DFT results

SiH3CH3 adsorbed on Si-terminated MnP-type RhSi(011) (axes b < a < c) precovered with 4.4 CH2CHCH2 per nm², 1.58 nm² surface supercell by rev-vdW-DF2 → C-H bond length within the adsorbate 1.10 Å, C-Si bond length within the adsorbate 1.88 Å, longest Si-H bond length within the adsorbate 1.50 Å
CH$_{3}$OH* on Cl-precovered Mo(110), 8.9 Cl nm⁻², 1.12 nm² surface supercell by rev-vdW-DF2 → C-H bond length within the adsorbate 1.10 Å, C-O bond length within the adsorbate 1.43 Å, O-H bond length within the adsorbate 0.97 Å